{"compound": "bare Cu(111) surface", "system": "surface Cu atom (bonded to 9 Cu, and to Si of the adsorbate; 0.1 Å below the adsorbate-free surface's top heavy atom; one of 2 alike) beside the adsorbed product of the step SiH2* → SiH* + H* (earlier: SiH4 dissociates at its bond to H, then the fragment gives H to the face), coverage 1.14 per nm²", "method": "PBEsol ΔSCF on r2SCAN+rVV10 geometries", "remark": "its lab check passed, but had no case like this; the product may have lower forms", "Cu 2p3/2 core-level binding energy (CLBE, Fermi-level reference, aligned to one measured peak) [eV]": 933.11, "Cu 2p3/2 binding energy shift relative to the substrate peak [eV]": 0.30}